formula  symmetry  case  functional  remark  result
NbVIr2  P4/mmm  -  r2SCAN  With all its spins parallel, the crystal lies 9.3 meV per spin above this order in r2SCAN, which is far more than in the model. So its spins don't follow the model, and none of these values can be relied on  Θ_CW 282 K
LiTcF6  Fm-3m  -  r2SCAN  -  mass density 3.12 g/cm³
LaMnIrGe2  I-4m2  193Ir Mössbauer effect  r2SCAN  -  Ir isomer shift relative to Ir metal -0.39 mm/s
KPH4  Cmcm  -  r2SCAN  -  energy above the hull (EAH) 30 meV per atom; cohesive energy E_c 2.47 eV atom⁻¹; mass density 1.20 g/cm³